Computed values

revPBE+D3(BJ) run on rhombohedral Li₄Ag₂InBi (space group R3m, no. 160), neutral Ag vacancy (VAg) (next to 1 Bi, 3 In and 10 Li), supercell size: 32 atoms finished: N(E) within ~0.4 eV of EF = 0.266 states/eV per atom
PBE0@PBE run on rhombohedral YBiGa₂O₆ (space group R3, no. 146) finished: theoretical electronic band gap = 4.7 eV